First-principles data

A nanosheet of monoclinic Pb$_{2}$SnGeS$_{4}$ [Pm] (1 layer) was studied in LDA (remark: doubtful), where its IP equals 3.93 eV.

A neutral W vacancy in TaWS4 [P-6m2] (24-atom cell, from the pure elements) was studied in r²SCAN (remark: doubtful: it includes the strain energy of another functional's geometry), where its energy of formation equals 6.37 eV.

Within PBEsol, the (100) surface of CuTe2I [P21/c] (7.9 Å film) is found to have a work function φ of 4.77 eV.

The (10-10) surface of NiPt [R-3m] (5.4 Å film) was studied in PBEsol, where its surface energy γ equals 2.30 J/m^2.

Neutral interstitial Li (Li$_{\mathrm{i}}$) in tetragonal YPaO$_{4}$ [I4$_{1}$/amd] (24-atom cell, from the pure elements) was studied in MACE-MPA-0 (machine-learned potential), where its energy of formation equals 0.76 eV.

Within PBEsol, monoclinic Ta$_{3}$HfNbC$_{5}$ [Cm] is found to have a volume per atom of 11.6 Å^3/atom.

tetragonal ZrFePdSi$_{2}$ (100) [I$\bar{4}$m2] (5.8 Å film) was studied in PET-OMat-S (machine-learned potential), where its surface energy γ equals 1.92 J/m^2.

N-site Se (Se$_{\mathrm{N}}$) (next to 4 Hf and 2 Nb) in cubic Hf$_{3}$NbN$_{4}$ [Pm$\bar{3}$m] (12.5% Se) was studied in r²SCAN, where its lattice parameter a equals 4.620 angstrom, its avg. dopant–NN distance (6 neighbors) equals 2.508 angstrom and its relative variation of the volume per atom equals 9.060 %.